[r2SCAN] MgYAu2 (space group #225), Ni atom occupying an Au lattice site (NiAu), 1 in every 16 substituted: DOS near E_F (about ±0.4 eV) = 0.513 states/eV per atom
[HSE06] AgCu6 (space group R-3): DOS near E_F (about ±0.4 eV) = 0.232 states/eV per atom